Calculated properties

GGA-PBEsol gives EuRh2As2 in I4/mmm, tetragonal a volume of 18 A^3/atom.